First-principles data

With r2SCAN+SOC, we obtain for a neutral vacant W site (VW) in Ti₄WC₄N (R3̄m, No. 166) (40-atom cell, from the pure elements) (remark: doubtful: it includes the strain energy of another functional's geometry) a formation energy E_f of 3.63 eV.
Calculations on a neutral W antisite on the Ni site (WNi) (site 3 of 3) in WNi₇ (P6̄m2, No. 187) (24-atom cell, W-rich) with r2SCAN+SOC (remark: doubtful: it includes the strain energy of another functional's geometry) yield a formation energy E_f of 0.73 eV.
Calculations on a neutral La antisite on the Au site (LaAu) in LiLa₂AuO₂Te₂ (P4̄m2, No. 115) (32-atom cell, from the pure elements) with vdW-DF-cx (remark: doubtful: it includes the strain energy of another functional's geometry) yield a formation energy E_f of -0.80 eV.
With r2SCAN+rVV10, we obtain for a neutral Hf vacancy (18-fold site) in Hf2Co12Si7 (P-6) (42-atom cell, from the pure elements) (remark: doubtful: it includes the strain energy of another functional's geometry) a formation energy E_f of 4.32 eV.
With GGA-PBEsol, we obtain for a neutral vacant O site (VO) (next to 2 Mg and 2 Ni) in MgNi₂O₅ (C222₁, No. 20) (32-atom cell, from the pure elements) a formation energy E_f of 3.44 eV.
Calculations on a neutral Si interstitial in Ba5Ga5Si (P-6m2) (33-atom cell, from the pure elements) with GGA-PBEsol yield a formation energy E_f of 0.26 eV.
Calculations on a neutral Ge vacancy (site 2 of 6) in Ge2SiC (Pm) (24-atom cell, from the pure elements) with r²SCAN yield a formation energy E_f of 0.76 eV.
With r²SCAN, we obtain for a neutral vacant Te site (VTe) (site 5 of 6) in a sheet of Bi₅SbSe₃Te₆ (30-atom cell, from the pure elements) a formation energy E_f of 1.76 eV.
Calculations on a neutral vacant Ga site (VGa) (site 3 of 3) in Ga₆PAs₅ (P31m, No. 157) (36-atom cell, from the pure elements) with DFT-LDA (remark: doubtful: it includes the strain energy of another functional's geometry) yield a formation energy E_f of 3.24 eV.
Calculations on a neutral vacant Br site (VBr) (3-fold site) in KAuBr₆ (P1̄, No. 2) (32-atom cell, from the pure elements) with mBEEF (remark: doubtful: it includes the strain energy of another functional's geometry) yield a formation energy E_f of 1.37 eV.
With GGA-PBEsol, we obtain for a neutral Hg antisite on the Se site (HgSe) in CdHg₃SeTe₃ (Amm2, No. 38) (32-atom cell, from the pure elements) a formation energy E_f of 1.66 eV.
With r²SCAN, we obtain for a neutral vacant Ti site (VTi) in Ti₂SnN (P6₃/mmc, No. 194) (32-atom cell, from the pure elements) a formation energy E_f of 2.03 eV.
Calculations on neutral interstitial In (Inᵢ) in In₄GaAl₂As₇ (R3m, No. 160) (42-atom cell, from the pure elements) with r2SCAN+D3(BJ)-ATM (remark: doubtful) yield a formation energy E_f of 2.64 eV.
Calculations on a neutral vacant Pd site (VPd) (site 1 of 4) in HfZr₂Pd₄As₄ (P1, No. 1) (33-atom cell, from the pure elements) with HSE (remark: doubtful: it includes the strain energy of another functional's geometry) yield a formation energy E_f of 1.65 eV.
Calculations on a neutral vacant P site (VP) (site 1 of 8) in Ga₇AlP₈ (R3m, No. 160) (48-atom cell, from the pure elements) with PET-OMat-S (machine-learned potential) yield a formation energy E_f of 3.12 eV.
Calculations on a neutral vacant Sn site (VSn) in Y₂SnC (R3̄m, No. 166) (28-atom cell, from the pure elements) with MACE-MPA-0 (machine-learned potential) yield a formation energy E_f of 1.43 eV.
With HSE, we obtain for a neutral Sb antisite on the In site (SbIn) (site 3 of 5) in In₅GaP₄Sb₂ (Cm, No. 8) (36-atom cell, from the pure elements) (remark: doubtful: it includes the strain energy of another functional's geometry) a formation energy E_f of 2.06 eV.
Calculations on a neutral C interstitial defect (Cᵢ) in BaCuZn₂ (R3̄m, No. 166) (32-atom cell, from the pure elements) with r²SCAN yield a formation energy E_f of 1.83 eV.
With HSE, we obtain for a neutral Zn vacancy (5-fold site) in CuZn2WO6 (P1) (30-atom cell, from the pure elements) (remark: doubtful: it includes the strain energy of another functional's geometry) a formation energy E_f of 5.54 eV.
Calculations on neutral interstitial Se (Seᵢ) in Ga₈TeSe₅S₂ (P3m1, No. 156) (48-atom cell, from the pure elements) with HSE06+D3(BJ) (remark: doubtful: it includes the strain energy of another functional's geometry) yield a formation energy E_f of 0.62 eV.
With HSE, we obtain for a neutral Gd vacancy in GdH3 (P-3c1) (24-atom cell, Gd-rich) (remark: doubtful: it includes the strain energy of another functional's geometry) a formation energy E_f of 7.51 eV.
Calculations on a neutral vacant Zr site (VZr) (site 4 of 4) in ScZr₉Al₂ (P4/mmm, No. 123) (24-atom cell, from the pure elements) with GGA-PBEsol yield a formation energy E_f of 2.27 eV.
Calculations on a neutral Pd antisite on the Ca site (PdCa) in Ca₂Ir₃PdGe₄ (P4̄m2, No. 115) (30-atom cell, from the pure elements) with r2SCAN+SOC (remark: doubtful: it includes the strain energy of another functional's geometry) yield a formation energy E_f of 2.53 eV.
With r2SCAN+D3(BJ)-ATM, we obtain for a neutral Li interstitial defect (Liᵢ) in InGa₃P₂As₂ (Amm2, No. 38) (32-atom cell, from the pure elements) a formation energy E_f of 0.39 eV.